{"compound": "amorphous SiO2 with 4.1 Si-CH3 per nm²", "system": "C atom (in C5H2F6O2; bonded to 2 C and O) of reacted hexafluoroacetylacetone (enol) (turned into C6H5F6O2 (with CH3 from the slab, on Si)), coverage 0.69 per nm²", "method": "r2SCAN ΔSCF on r2SCAN+rVV10 geometries", "remark": "not checked against measurements; one small patch, and a learned potential made the glass; other products may be lower", "XPS chemical shift of C 1s referenced to C bound to O and 2 C in gaseous Hhfac, with bond lengths to heavy atoms of 1.31, 1.36 and 1.52 Å [eV]": -2.29, "initial-state part of the C 1s shift (relative to C bonded to O and 2 C in gaseous Hhfac, 1.31, 1.36 and 1.52 Å from its heavy neighbours) [eV]": -1.54, "final-state (screening) part of the C 1s shift (relative to C bonded to O and 2 C in gaseous Hhfac, 1.31, 1.36 and 1.52 Å from its heavy neighbours) [eV]": -0.75}
{"compound": "amorphous InGaZnO4 surface with OH at an areal density of 6.9 nm⁻²", "system": "Cl atom (bonded to In of the surface; accepting an H bond from O) of reacted HCl (split into Cl (on In) and H (on O)), adsorbate coverage of 0.86 per nm²", "method": "r2SCAN ΔSCF on r2SCAN+rVV10 geometries", "remark": "not checked against measurements; one small patch, and a learned potential made the glass; the surface is metastable, as it has a lower form; other products may be lower", "ΔBE(Cl 2p3/2) vs. Cl bonded to H in HCl(g) [eV]": -3.93, "ΔBE_initial(Cl 2p3/2) vs. Cl bonded to H in HCl(g) [eV]": -1.45, "final-state component ΔE_final of the Cl 2p3/2 shift from Cl bonded to H in HCl gas [eV]": -2.48}